Simulation summary

With DFT-r2SCAN, we obtain for strontium magnesium diphosphate (SrMgP₂O₇) (P2₁/c, monoclinic) an electron DOS effective mass of 0.49 m_e, a conduction-band effective DOS at room temperature of 8.7e+18 cm^-3, a gap to the next-higher conduction band of 0.90 eV, a hole eff. mass of 9.1 m_e, a m_dh* of 12 m_e and an effective density of states at the valence band edge at room temperature of 9.9e+20 cm^-3.

With DFT-r2SCAN, we obtain for Ti₄Mn₂Ga₃C₃ (C2/c, monoclinic) a formation energy from the elements of -0.61 eV per atom.

With DFT-r2SCAN, we obtain for Fe₆AlSi (P4/mmm, tetragonal) a ratio of absorption cross-section to particle volume for a small sphere suspended in water at wavelengths of 400 to 700 nm of 16 μm²/μm³ and a ratio of absorption cross-section to particle volume for a small sphere suspended in water at wavelengths of 700 to 1350 nm of 6.6 μm²/μm³.

With DFT-r2SCAN, we obtain for K₂CrF₈ (C2/m, monoclinic) a site-averaged Cr spin moment (incl. induced contributions) of 2 Bohr magnetons.

With DFT-r2SCAN, we obtain for LaMg6Sn2 (P4/mmm) a plasma frequency of 4.09 eV, a root-mean-square Fermi velocity of 6.58 ×10⁵ m/s, a ρλ of 21.1 ×10⁻¹⁶ Ω m², a smallest intraband plasma frequency of 3.87 eV, a largest intraband plasma frequency of 4.51 eV and an electrical resistivity times electron mean free path (ρ·λ) for transport along the best axis of 18.0 ×10⁻¹⁶ Ω m².

With DFT-r2SCAN, we obtain for Ba3Mo2O6N2 (R-3m) a 5p-projected electron count per Ba site in the occupied bands of 5.9, a DOS-weighted average of E − E_VBM over occupied Ba 5p states of -11.06 eV, a 4d-projected electron count per Mo site in the occupied bands of 3.7, a DOS-weighted average of E − E_VBM over occupied Mo 4d states of -3.73 eV, a 2p-projected electron count per O site in the occupied bands of 5.0 and a DOS-weighted average of E − E_VBM over occupied O 2p states of -2.72 eV.

With DFT-r2SCAN, we obtain for La₈Rh₃IrAu₄ (R-3m, rhombohedral) a calculated E_gap with SO coupling of 0.00 eV.

Calculations on Sc₃HfTi₂N₆ (C2/m, monoclinic) with DFT-r2SCAN yield a stiffness coefficient c44 of 190 GPa, a stiffness coefficient c55 of 188 GPa, a stiffness coefficient c66 of 186 GPa, a stiffness coefficient c15 of -7.2 GPa, a stiffness coefficient c25 of 6.2 GPa and a stiffness coefficient c35 of 0.9 GPa.

Calculations on Fe₆ZnGe₆ (P6/mmm, hexagonal) with DFT-r2SCAN yield a net magnetization of 0.00 μB per atom.

Calculations on Ti₇Al₆ (R-3m, rhombohedral) with DFT-r2SCAN yield a Ti 3d partial density of states at the Fermi level per eV per Ti atom of 0.90 and an Al 3p partial density of states at the Fermi level per eV per Al atom of 0.13.

Calculations on Cs₂TlAgBr₄ (Cmcm, orthorhombic) with r2SCAN+rVV10 yield a principal component of the electric field gradient at the silver site of -8.29 ×10²¹ V/m² and a quadrupole asymmetry parameter for silver of 0.75.

With DFT-r2SCAN, we obtain for Ti₃Co₂ (P4/mmm, tetragonal) a reflectance at a wavelength of 450 nm of 53 %, a reflectance at a wavelength of 550 nm of 49 %, a reflectance at a wavelength of 633 nm of 48 % and a reflectance at a wavelength of 650 nm of 48 %.

Calculations on C₅H₆Cl₂GaN (P-1, triclinic) with r2SCAN+rVV10 shifted to the HSE06 gap yield a direct absorption onset at α = 1 μm⁻¹ of 5.00 eV, a calculated optical absorption onset relative to E_g of 0.06 eV, a direct absorption onset at α = 10 μm⁻¹ of 5.20 eV, a coefficient of direct absorption for 589 nm light of 0.00 per μm and an ideal solar cell efficiency for a 0.5 μm thick absorber with direct absorption only of 0.0 %.

With r2SCAN shifted to the HSE06 gap, we obtain for CeZr2N4 (R-3m) a refractive index at 589 nm (E ⊥ c) of 3.30 and an index of refraction along c at a wavelength of 589 nm of 3.14.

With DFT-r2SCAN, we obtain for Gd₆UO₁₂ (R-3, rhombohedral) a Bader partial charge averaged over Gd sites of 2.15 e, a Bader partial charge averaged over U sites of 2.96 e and a Bader partial charge averaged over O sites of -1.32 e.

With DFT-r2SCAN, we obtain for Y₃Ag₃SnS₈ (R-3m, rhombohedral) a VB1–VB2 splitting of 0.16 eV.

Calculations on TiMnRhSn (F-43m) with DFT-r2SCAN yield a calculated E_gap with SO coupling of 0.00 eV.

With DFT-r2SCAN, we obtain for Hf₂ZrIr₂CuAl₃ (Amm2, orthorhombic) a bulk modulus B_0 of 167 GPa.

With r2SCAN+rVV10, we obtain for Cs₂LiVS₄ (Fddd, orthorhombic) a 5p-projected electron count per Cs site in the occupied bands of 6.0, a DOS-weighted average of E − E_VBM over occupied Cs 5p states of -7.38 eV, a 3d-projected electron count per V site in the occupied bands of 3.7, a DOS-weighted average of E − E_VBM over occupied V 3d states of -2.12 eV, a 3p-projected electron count per S site in the occupied bands of 4.8 and a DOS-weighted average of E − E_VBM over occupied S 3p states of -1.58 eV.

Calculations on Cs₂PbO₃ (Cmcm, orthorhombic) with DFT-r2SCAN yield a principal component of the electric field gradient at the cesium site of -5.93 ×10²¹ V/m², a quadrupole asymmetry parameter for cesium of 0.30, a magnitude of C_Q(Cs) of 0.491 MHz, a highest zero-field quadrupole resonance frequency of the Cs nuclei of 0.104 MHz, a principal component of the electric field gradient at the lead site of -15.8 ×10²¹ V/m² and a quadrupole asymmetry parameter for lead of 0.73.

Calculations on Ba₃P₂O₂S₆ (P-3m1, trigonal) with r2SCAN+rVV10 yield a band gap pressure coefficient of -47.4 meV/GPa, a calculated dE_g/d ln V of 1.72 eV, a calculated dE_g^dir/d ln V of 1.72 eV and a bulk modulus B of 36.4 GPa.

With r2SCAN+U+rVV10, we obtain for LiV₃Cl₈ (R-3m, rhombohedral) a V 3d partial density of states at the Fermi level per eV per V atom of 0.89 and a Cl 3p partial density of states at the Fermi level per eV per Cl atom of 0.064.

Calculations on ScCu₄In (F-43m, cubic) with DFT-r2SCAN yield a plasma frequency of 1.37 eV, a root-mean-square Fermi velocity of 3.76 ×10⁵ m/s and a ρλ of 117 ×10⁻¹⁶ Ω m².

Calculations on Sr3Ir2Ge3 (Cmcm) with DFT-r2SCAN yield an unscreened intraband plasma energy of 2.85 eV, a lowest principal unscreened plasma frequency of 1.44 eV, a lowest plasmon energy ħω_pl of 13.34 eV, a −Re(ε)/Im(ε) at a wavelength of 633 nm of 0.05, a solar absorptance of an opaque sample of 48 % and a T_lum (film thickness 10 nm) of 41 %.

With r2SCAN+rVV10, we obtain for La6BiSb3Te2 (C2/m) a formation energy from the elements of -1.63 eV per atom.

Calculations on RbTl₂CeCl₆ (P2₁/c, monoclinic) with r2SCAN+U yield a Ce–Cl nearest-neighbor distance of 2.77 Å, a Tl–Cl nearest-neighbor distance of 3.13 Å and a Rb–Cl nearest-neighbor distance of 3.21 Å.

With r2SCAN+rVV10 shifted to the HSE06 gap, we obtain for C₁₃H₁₆AgBrN₂ (P-1, triclinic) a long-wavelength limit of the optical refractive index n_∞ of 1.76, a high-frequency dielectric constant ε_∞ of 3.09, a refractive index n (λ = 589 nm) of 1.80, a Δn(λ → ∞) of 0.162, a double refraction for 589 nm light of 0.180 and an Abbe number of 27.

Calculations on Rh₂BiSb (P2₁/c, monoclinic) with DFT-r2SCAN yield a D(E_F) of 0.43 per eV per atom.

Calculations on K₂TlCrBr₆ (P2₁/c, monoclinic) with r2SCAN+U+rVV10 yield a b-axis electron effective mass of 9.4 m_e and an electron effective mass m* along a direction tilted 15° from the reciprocal axis a* of 25 m_e.

With DFT-r2SCAN, we obtain for La₂ScRh₄Sb₃ (P-4m2, tetragonal) a calculated E_gap with SO coupling of 0.00 eV.

With r2SCAN+U, we obtain for MgCrTi(PO₄)₃ (R3c, rhombohedral) a principal component of the electric field gradient at the magnesium site of -1.03 ×10²¹ V/m², a quadrupole asymmetry parameter for magnesium of 0.00, a magnitude of C_Q(Mg) of 4.94 MHz, a highest zero-field quadrupole resonance frequency of the Mg nuclei of 1.48 MHz, a principal component of the electric field gradient at the chromium site of 0.62 ×10²¹ V/m² and a quadrupole asymmetry parameter for chromium of 0.00.

With DFT-r2SCAN, we obtain for Rb₂NaAlSb₂ (Ibam, orthorhombic) a band gap E_g neglecting spin-orbit coupling (r2SCAN) of 1.46 eV.